Computed values

| Compound | Space group | Functional | Remark | Result |
|---|---|---|---|---|
| InI | Cmcm | r2SCAN+rVV10 | - | m*_DOS (electrons) 0.43 m_e; NC (300 K) 7e+18 cm^-3; energy separation to the next conduction band 0.87 eV; effective hole mass 0.25 m_e; valence-band density-of-states effective mass 0.49 m_e; effective density of states at the valence band edge at 300 K 8.6e+18 cm^-3 |
| SmPdZn | P-62m | r2SCAN | metallic, and in good metals electrons carry most of the heat | κe (Wiedemann–Franz, 300 K) 13 W/(m K); K/G 3.25; longitudinal wave velocity 3.83 km/s; shear-wave speed cs 1.79 km/s; average acoustic velocity 2.01 km/s; Debye temperature TD 220 K; minimum lattice thermal conductivity κ_min 0.56 W/(m K) |
| tetragonal Mg₄Ag₁₅Al | P4/mmm, tetragonal | r2SCAN | - | Ag 4d partial density of states at the Fermi level per eV per Ag atom 0.042; Al 3p partial density of states at the Fermi level per eV per Al atom 0.60 |
| Mg3Pt4In | I4/mmm | r2SCAN | - | CIELAB lightness L* 79; CIELAB a* 4; CIE b* 0.00; CIE 1976 a,b chroma 4 |